| Compound | System | Method | Remark | E_ads of the molecule (negative = bound) [eV] |
|---|---|---|---|---|
| amorphous SiO2 with 4.1 OH per nm² | trimethylamine adsorbed, 1.45 nm² cell | optB88-vdW//r²SCAN+rVV10 | not checked against measurements; one patch of a glass that a learned potential made; the slab has a lower form | -1.14 |